Crystal; Symmetry; Case; Theory; Remark; Result
single titanium atom adsorbed on the Si-terminated (021) facet of TiSi2 in the C49 structure; -; surface reconstruction not considered; RPBE + transition-state theory with r²SCAN vibrations; "the same calculation in r2SCAN missed its lab check on pure metals' adatoms; a lower path may exist; uses lower magnetic states in which it wasn't relaxed; another, rearranged cut of this plane is lower; this ideal face wouldn't be stable in equilibrium"; "log10 D_defect (cm²/s) at 300 °C, ⊥ [100] -15.5; base-10 logarithm of the surface mass-transport coefficient δD in cm³ s⁻¹ across [100] at 100 °C, stoichiometric material -48.4; base-10 logarithm of the surface mass-transport coefficient δD in cm³ s⁻¹ across [100] at 300 °C, stoichiometric material -34.6; base-10 logarithm of the surface mass-transport coefficient δD in cm³ s⁻¹ across [100] at 400 °C, stoichiometric material -30.8"
CuAl; C2/m, No. 12; Cu interstitial, lattice parameter β = 125 deg; r²SCAN + transition-state theory with r²SCAN vibrations; "this method missed its lab check on diffusion in compounds; the path runs obliquely to this direction"; base-10 logarithm of the a-axis defect diffusivity in cm²/s at 300 °C -15.9
vacant Si site on the Ru/Si-terminated (110) facet of RuSi (structure type CsCl); -; surface reconstruction not considered; PBEsol + transition-state theory with r²SCAN vibrations; the same calculation in r2SCAN missed its lab check on pure metals' adatoms; "log10 D_defect (cm²/s) at 300 °C, ⊥ [001] -19.3; base-10 logarithm of the surface mass-transport coefficient δD in cm³ s⁻¹ across [001] at 100 °C, stoichiometric material -69.7; base-10 logarithm of the surface mass-transport coefficient δD in cm³ s⁻¹ across [001] at 300 °C, stoichiometric material -48.7; base-10 logarithm of the surface mass-transport coefficient δD in cm³ s⁻¹ across [001] at 400 °C, stoichiometric material -42.8"
Al3Hf; I4/mmm; Al on Hf's site paired with one Hf vacancy, D022 structure; RPBE + transition-state theory with r²SCAN vibrations; "the same calculation in r2SCAN missed its lab check on diffusion in compounds; its lowest form is 2 × Hf vacancy plus Al interstitial; an unusually large prefactor, for which the harmonic approximation is untested"; base-10 logarithm of the c-axis defect diffusivity in cm²/s at 300 °C -36.7
Pt vacancy on Al-terminated fluorite PtAl2(111); -; ideal bulk truncation, energetically most favorable termination; r²SCAN + transition-state theory with r²SCAN vibrations; this method missed its lab check on pure metals' adatoms; "log10 of the single-defect diffusivity in cm² s⁻¹ at 300 °C -20.2; common logarithm of the surface mass-transport product δD (cm³/s) in stoichiometric material at 100 °C -59.4; common logarithm of the surface mass-transport product δD (cm³/s) in stoichiometric material at 300 °C -41.5; common logarithm of the surface mass-transport product δD (cm³/s) in stoichiometric material at 400 °C -36.5"
CuAl2; I4/mcm, No. 140; Al interstitial; r²SCAN + transition-state theory with r²SCAN vibrations; "this method missed its lab check on diffusion in compounds; its lowest form is Al on Cu's site plus Cu interstitial"; log10 of the defect diffusivity in the basal plane in cm²/s at 300 °C -9.9
the Al vacancy on Al/Lu-terminated C15 Al2Lu(110); -; ideal cut, lowest-energy termination; RPBE + transition-state theory with r²SCAN vibrations; "the same calculation in r2SCAN missed its lab check on pure metals' adatoms; its lowest form is Al vacancy plus Al on Lu's site plus Lu on Al's site; a lower path may exist; this ideal face wouldn't be stable in equilibrium"; "log10 D_defect (cm²/s) at 300 °C, ⊥ [-110] -19.4; base-10 logarithm of the surface mass-transport coefficient δD in cm³ s⁻¹ across [-110] at 100 °C, stoichiometric material -44.9; base-10 logarithm of the surface mass-transport coefficient δD in cm³ s⁻¹ across [-110] at 300 °C, stoichiometric material -31.9; base-10 logarithm of the surface mass-transport coefficient δD in cm³ s⁻¹ across [-110] at 400 °C, stoichiometric material -28.3"
the Al vacancy on Al-terminated D022 Al3Nb(001); -; ideal cut, lowest-energy termination; RPBE + transition-state theory with r²SCAN vibrations; "the same calculation in r2SCAN missed its lab check on pure metals' adatoms; this ideal face wouldn't be stable in equilibrium"; log10 of the single-defect diffusivity in cm² s⁻¹ at 300 °C -5.8
W5Si3; I4/mcm, No. 140; vacant Si site; RPBE + transition-state theory with r²SCAN vibrations; the same calculation in r2SCAN missed its lab check on diffusion in compounds; base-10 logarithm of the c-axis defect diffusivity in cm²/s at 300 °C -11.4
LuSi; Cmcm; Si vacancy; RPBE + transition-state theory with r²SCAN vibrations; "the same calculation in r2SCAN missed its lab check on diffusion in compounds; a lower path may exist"; base-10 logarithm of the a-axis defect diffusivity in cm²/s at 300 °C -33.6
Ru2Si; Pnma, No. 62; vacant Ru site; r²SCAN + transition-state theory with r²SCAN vibrations; this method missed its lab check on diffusion in compounds; log10(D_defect,b / cm² s⁻¹) at 300 °C -14.8
Ta2Si; I4/mcm, No. 140; vacant Ta site; r²SCAN + transition-state theory with r²SCAN vibrations; this method missed its lab check on diffusion in compounds; log10 of the defect diffusivity in the basal plane in cm²/s at 300 °C -28.8
TiSi; Pnma, No. 62; V_Ti-V_Si divacancy; RPBE + transition-state theory with r²SCAN vibrations; the same calculation in r2SCAN missed its lab check on diffusion in compounds; log10(D_defect,b / cm² s⁻¹) at 300 °C -13.0
Ru2Al3; I4/mmm, No. 139; Al interstitial; r²SCAN + transition-state theory with r²SCAN vibrations; "this method missed its lab check on diffusion in compounds; the barrier is too low for transition-state theory; uses lower magnetic states in which it wasn't relaxed"; log10 of the defect diffusivity in the basal plane in cm²/s at 300 °C -3.5
Zr3Al; Pm-3m, No. 221; V_Zr-V_Al divacancy; r²SCAN + transition-state theory with r²SCAN vibrations; "this method missed its lab check on diffusion in compounds; a lower path may exist"; base-10 logarithm of the defect diffusivity in cm²/s at 300 °C -18.0
surface V_Hf on HfSi(110) (FeB prototype, Hf/Si termination); -; surface reconstruction not considered; RPBE + transition-state theory with r²SCAN vibrations; "the same calculation in r2SCAN missed its lab check on pure metals' adatoms; a lower path may exist; another, rearranged cut of this plane is lower; this ideal face wouldn't be stable in equilibrium"; log10 D_defect (cm²/s) at 300 °C, ⊥ [001] -36.2